When BiOCl/BiClTe bilayer is calculated with r2SCAN+rVV10, the binding energy E_b is 10.7 meV/Å², the interlayer distance d is 3.49 angstrom and the potential step due to the interface dipole is -0.0382 eV.